Calculated properties

zincblende gallium monophosphide, manganese substituting for gallium, charge 0, spin 2, about C3v symmetry, nucleus: P with 3 Ga at 2.34 to 2.35 Å and 1 Mn at 2.40 Å, 2.4 Å from the atom with the most spin, mean of 3 alike; DD-PBE0 on HSE06 geometries (remark: the isotropic part lacks core polarization); isotropic ³¹P hyperfine coupling a: -0.67 MHz; axial ³¹P hyperfine coupling b (A∥ = a + 2b): -3.35 MHz